Computed values

We ran r²SCAN+rVV10 on the reaction PH2(tBu) → C4H10P* + H* (by P-H scission, with the H going to the surface's O; PH2(tBu) = (tert-butyl)phosphine) on amorphous HfO₂ surface with an OH density of 6.7 nm⁻² (1.19 nm² cell) (remark: one patch of a glass that a learned potential made; other bonds change too) and found that its partial charge of the reacting Hf atom at the transition state from Bader analysis is 2.65 e, its partial charge of the reacting O atom at the transition state from Bader analysis is -1.27 e, its partial charge of the reacting P atom at the transition state from Bader analysis is 0.51 e and its partial charge of the reacting H atom at the transition state from Bader analysis is 0.44 e.
When the reaction Hf(NMe2)4 → Hf(NMe2)3* + NMe2* (Hf(NMe2)4 = tetrakis(dimethylamido)hafnium) at a full inhibitor layer of pyrrole (bound by pyrrole → C4H4N* + ½ H2; 4.0 per nm²) on bare Cu(111) surface (1.48 nm² cell) is calculated with r²SCAN+rVV10 (remark: the inhibitors move aside, over an unknown barrier), the partial charge of the reacting Hf atom at the transition state from Bader analysis is 2.48 e and the partial charge of the reacting N atom at the transition state from Bader analysis is -1.08 e.
We ran r²SCAN+rVV10 on the reaction HfCpCl3 → Hf(C5H5)Cl2* + Cl* (HfCpCl3 = trichloro(cyclopentadienyl)hafnium) at a full inhibitor layer of bis(dimethylamino)dimethylsilane (bound by SiMe2(NMe2)2 → SiC6H17N2* + ½ H2; 1.9 per nm²), less one molecule per cell, on bare Ru(0001) surface (1.57 nm² cell) and found that its partial charge of the reacting Hf atom at the transition state from Bader analysis is 2.02 e and its partial charge of the reacting Cl atom at the transition state from Bader analysis is -0.63 e.
We ran r²SCAN+rVV10 on the reaction O-Hf(C5H5)(NMe2)2* + H2O + H2O → O-Hf(C5H5)(NMe2)(OH)* + HNMe2 + H2O (co-reactant's ligand exchange; following O-H* + HfCp(NMe2)3 → O-Hf(C5H5)(NMe2)2* + HNMe2; the grafted Hf is bonded to one O of the surface) on α-cristobalite SiO₂(101) with 4.9 single Si-OH groups per nm² (1.63 nm² cell) and found that its QTAIM (Bader) charge of the reacting Hf atom at the transition state is 2.50 e and its QTAIM (Bader) charge of the reacting N atom at the transition state is -1.22 e.